Simulation summary

r²SCAN+rVV10 run on K2MgUS4 (space group P2/m) finished: saturation magnetic polarisation Js = 0.12 T
DFT (r2SCAN) run on tetragonal NbSr2O4 (space group I4/mmm, #139) (remark: metallic, and in good metals electrons carry most of the heat) finished: Pugh's ratio B/G = 2.07, longitudinal acoustic velocity = 6.56 km s⁻¹, transverse sound velocity = 3.56 km s⁻¹, mean sound velocity vm = 3.97 km s⁻¹, Debye temperature = 483 K, minimum lattice thermal conductivity κ_min = 1.3 W/(m·K)
DFT (r2SCAN) run on MnCo3 (space group Immm) finished: EFG Vzz (Mn) = -0.66 ×10²¹ V/m², ηQ(Mn) = 0.24, Mn quadrupolar coupling constant CQ (absolute value) = 5.28 MHz, highest ν_NQR(Mn) = 1.57 MHz
r²SCAN+rVV10 run on orthorhombic Bi3SbS6 (space group Cmc21, #36) finished: S 3p electron count per atom (filled states) = 4.7, centroid of the occupied S 3p PDOS (E_VBM = 0) = -2.52 eV